{"compound": "NbAuLi", "space_group": "Cmme", "system": "at 6 GPa", "method": "r2SCAN", "lattice constant a [Å]": 3.977, "lattice constant b [Å]": 3.977, "lattice constant c [Å]": 11.68, "density [g/cm³]": 10.68, "mean distance to the nearest neighbour [Å]": 2.663, "shortest distance from Nb to its first shell of neighbours [Å]": 2.812}